Q: What does LAK on r2SCAN geometries give for an In atom (neighbours O at 2.07, 2.16, 2.18, 2.33 and 2.34 Å; H at 1.88 Å; nearest metal Ga at 2.96 Å; 1.88 Å from the defect) at an O vacancy holding one H (charge 0; as H on metal; the missing O was bonded to 2 In and 1 Ga; nearest metals In at 2.0 Å, In at 2.1 Å, Ga at 2.2 Å, Ga at 3.4 Å and In at 3.5 Å) in a-InGaZnO₄ obtained at a quenching rate of 270 K ps⁻¹ (remark: a learned potential made the glass; the structure isn't a minimum in HSE06; this form is never the stable one in HSE06)?
A: The net s spin on the atom (in its PAW sphere) is 0.028 electrons, the net p spin on the atom (in its PAW sphere) is 0.037 electrons and the net d spin on the atom (in its PAW sphere) is 0.008 electrons.